First-principles data

a-Si0.87P0.13O2.065 / r2SCAN+rVV10 (remark: a learned potential made the glass) / density: 2.222 g/cm³ / Young's modulus: 61.3 GPa / mean coordination of the cations: 4.03 / mean bond length: 1.612 Å / formation energy: -2.86 eV/atom
amorphous B2O3/Y2O3-doped SiO2 (7.4 mol% B2O3 and 6.2 mol% Y2O3) / r2SCAN+rVV10 (remark: a learned potential made the glass) / density: 2.567 g/cm³ / Young's modulus: 59.6 GPa / mean coordination of the cations: 4.04 / mean bond length: 1.694 Å / formation energy: -3.00 eV/atom
amorphous Si93Mg7 oxide / r2SCAN (remark: a learned potential made the glass) / static dielectric constant: 4.03
a-Sn0.63Si0.27Zn0.1O1.9 / r2SCAN with HSE06's shift (remark: a learned potential made the glass) / calculated Tauc gap: 2.87 eV / refractive index at 633 nm: 1.890
a-Al0.54Hf0.46OxNy (N/(N+O) = 0.21) / r2SCAN (remark: a learned potential made the glass) / static dielectric constant: 14.9
a-Si11Te89 / r2SCAN+rVV10 (remark: a learned potential made the glass) / density: 5.333 g/cm³ / Young's modulus: 18.5 GPa / mean coordination: 2.41 / formation energy: 0.0930 eV/atom
a-As12Ge18S25Se45 / r2SCAN+rVV10 (remark: a learned potential made the glass) / density: 3.703 g/cm³ / Young's modulus: 13.6 GPa / mean coordination: 2.48 / mean bond length: 2.332 Å / formation energy: -0.138 eV/atom
a-Ge33Se20Te47 / r2SCAN (remark: a learned potential made the glass) / static dielectric constant: 16.5